Compound  Space group  Method  Remark  Result  measured
Ti5Zn3  P4/mmm  r2SCAN  -  average volume per atom 15.9 A^3/atom  -
RhTi2Te4  C2/m  r2SCAN  -  Rh 4d PDOS at EF (states/eV/Rh atom) 0.64; Ti 3d PDOS at EF (states/eV/Ti atom) 0.91; Te 5s PDOS at EF (states/eV/Te atom) 0.020; Te 5p PDOS at EF (states/eV/Te atom) 0.16  -
Ba2PdS3  Immm  r2SCAN+rVV10  -  5p orbital population per Ba atom (occupied states) 6.0; occupied Ba 5p band center relative to the Fermi level -11.88 eV; 4d orbital population per Pd atom (occupied states) 9.0; occupied Pd 4d band center relative to the Fermi level -2.37 eV; 3p orbital population per S atom (occupied states) 5.1; occupied S 3p band center relative to the Fermi level -1.84 eV  -
MnAmSbO6  P-31c  r2SCAN+U  -  calculated minimum vertical gap between the valence and conduction bands 0.39 eV; calculated band gap with SOC 0.18 eV  -
La2PtZn3Al4  P-4m2  r2SCAN  -  mean Bader charge on lanthanum atoms 1.47 e; mean Bader charge on platinum atoms -2.59 e; mean Bader charge on zinc atoms -1.31 e; mean Bader charge on aluminum atoms 0.90 e  -
Mg7PdIn2  No. 15  r2SCAN  -  principal component of the electric field gradient at the palladium site 2.25 ×10²¹ V/m²; EFG asymmetry parameter η at the Pd site 0.59; size of the Pd NMR quadrupolar coupling CQ 35.9 MHz; highest ν_NQR(Pd) 10.2 MHz; principal component of the electric field gradient at the indium site -8.76 ×10²¹ V/m²; EFG asymmetry parameter η at the In site 0.77  -
Tl2Fe2Br7  No. 8  HSE06  -  calculated VBM–CBM gap 2.41 eV  -
L21 TmPd2Sn  -  r2SCAN  -  wavelength of the reflectance dip 430 nm; reflectance at the dip 24 %  -
Rb2Mg3F8  No. 12  r2SCAN  -  mean Bader charge on rubidium atoms 0.91 e; mean Bader charge on magnesium atoms 1.79 e; mean Bader charge on fluorine atoms -0.90 e  -
Na5PaS5  No. 12  r2SCAN  -  electron band mass 23.00 m₀  -
Cd5V3O(PO4)6  No. 15  r2SCAN+U  -  depth of the opposite-spin VBM below the overall VBM 0.71 eV; conduction band edge splitting ΔEc between spin channels 0.18 eV  -
Ca2YbNbO6  Pc  r2SCAN  -  average volume per atom 13.0 A^3/atom  -
NiTi3S6  No. 148  r2SCAN  -  principal component of the electric field gradient at the nickel site 0.34 ×10²¹ V/m²; EFG asymmetry parameter η at the Ni site 0.00; size of the Ni NMR quadrupolar coupling CQ 1.32 MHz; highest ν_NQR(Ni) 0.659 MHz; principal component of the electric field gradient at the sulfur site 3.88 ×10²¹ V/m²; EFG asymmetry parameter η at the S site 0.22  -
FrEuO2  No. 194  r2SCAN  -  VB effective density of states at 300 K 2.2e+20 per cm³; splitting between the top valence band and the next same-spin band 0.00 eV; ΔE to VB top of opposite spin 1.22 eV  -
Mg5PdZn2  I4/mcm  r2SCAN  -  average imaginary part of the interband relative permittivity (800–2500 nm) 72  -
Ca2PtIrO6  No. 12  r2SCAN  -  mean Bader charge on calcium atoms 1.59 e; mean Bader charge on platinum atoms 1.53 e; mean Bader charge on iridium atoms 1.72 e; mean Bader charge on oxygen atoms -1.07 e  -
SrAgBiF6  P42nm  HSE06  -  calculated VBM–CBM gap 5.09 eV  -
Hf2RuGa3  No. 194  r2SCAN  -  Hf-site μ_spin magnitude (incl. SOC) 0.17 μB; total ms (with SOC) 0.57 μB per formula unit  -
VPd5  No. 38  r2SCAN  -  magnetic moment per atom 0.00 μB/atom  -
Rb2Se5  No. 19  r2SCAN+rVV10  -  mean Bader atomic volume of rubidium 27.6 Å3; mean Bader atomic volume of selenium 32.8 Å3  -
CoAl2TeO8  No. 65  r2SCAN+U  -  K0 227 GPa  -
Pd8Ge2As  C2/m  r2SCAN  -  4d orbital population per Pd atom (occupied states) 9.3; occupied Pd 4d band center relative to the Fermi level -3.07 eV; 4s orbital population per Ge atom (occupied states) 1.4; occupied Ge 4s band center relative to the Fermi level -9.61 eV; 4p orbital population per Ge atom (occupied states) 2.7; occupied Ge 4p band center relative to the Fermi level -4.38 eV  -
V6Mo5Pd  No. 71  r2SCAN  -  average volume per atom 14.2 A^3/atom  -
V2CrRh9  P4/mmm  r2SCAN  -  density of states at the Fermi level 0.80 per eV per atom  -
BaCu2S2  I41/amd  r2SCAN  -  calculated VBM–CBM gap 1.79 eV  BaCu2S2 (α, Pnma): band gap = 2.3 eV
V3CP  Cmcm  r2SCAN  -  real part of the relative permittivity at 633 nm -2.7; imaginary dielectric function ε2(633 nm) 25  -
Li3Mn2TiS6  No. 12  HSE06  -  calculated VBM–CBM gap 0.00 eV  -
NaDySeS  No. 160  HSE06  4f levels left out  calculated VBM–CBM gap 2.82 eV  -
ordered Rb0.5Li0.5OsO4  No. 12  r2SCAN  -  binding energy per atom relative to free atoms (SOC included) 4.74 eV per atom  -
VFe4Sn  No. 216  r2SCAN + SOC  -  spin magnetization μ₀M 1.21 T  -
TaCrFe4  No. 164  r2SCAN  -  average volume per atom 13.2 A^3/atom  -
C10H10Cl2N6O2Zn  No. 11  HSE06  -  calculated VBM–CBM gap 3.83 eV  -